First-principles data

crystal, space group, case, method, remark, result
B4NPSb2, R3m, -, DFT-PBEsol, -, D(E) averaged from about 0.2 eV below to about 0.2 eV above EF 0.082 states/eV per atom
ZrIrCuAl, P-43m, -, DFT (LDA), -, D(E) averaged from about 0.4 eV below to about 0.4 eV above EF 0.581 states/eV per atom; relative energy E_rel (reference: F-43m ordering) 66.29 meV atom⁻¹
AuIn2Bi, R3m, lattice fixed to that of AgIn2Bi, mTASK, -, D(E) averaged from about 0.2 eV below to about 0.2 eV above EF 0.340 states/eV per atom; average Fermi velocity 10.66 10⁵ m/s
SrAu3Ni2, P6/mmm, -, SevenNet-0 (machine-learned potential), without LO-TO splitting, maximum zone-center phonon frequency (no LO-TO splitting) 245 cm⁻¹
K4NiPdS4, C2/m, -, MACE-MPA-0+D3(BJ) (machine-learned potential), -, mean atomic volume 23 A^3/atom
Co5Pd3, R3m, ferromagnetic order, DFT-r2SCAN, -, E_form 0.1 eV atom⁻¹
Tl4CdHgSi2Se8, P-42m, -, SCAN, doubtful, imaginary part of the refractive index at 589 nm 0.427
Ba2SnPbO6, P4/mmm, -, DFT-PBEsol, -, D(E) averaged from about 0.2 eV below to about 0.2 eV above EF 0.199 states/eV per atom
CrPt6Au, P4/mmm, spins alternating (110) planes, DFT-r2SCAN, -, mean atomic volume 15 A^3/atom
Ti2NbWCo4Al4, Cm, -, SevenNet-l3i5 (machine-learned potential), -, Voigt–Reuss–Hill shear modulus 41.60 GPa; modulus of elasticity (Hill average) 115.4 GPa; Poisson's ratio (Voigt–Reuss–Hill average) 0.387; vL (polycrystal) 5.605 km/s; transverse acoustic velocity vT in polycrystalline form 2.404 km/s; Debye temperature from elastic wave velocities 337.4 K
Ce2CuRuSi2, P-4m2, +1.5% equibiaxial strain in (001), DFT (LDA), -, D(E) averaged from about 0.2 eV below to about 0.2 eV above EF 2.456 states/eV per atom; near-EF spin polarization 28.49 %; largest local magnetic moment (spin contribution) 0.333 μ_B
NaLiSc2S4, P3m1, -, PET-OMAD-S (machine-learned potential), -, mean atomic volume 19 A^3/atom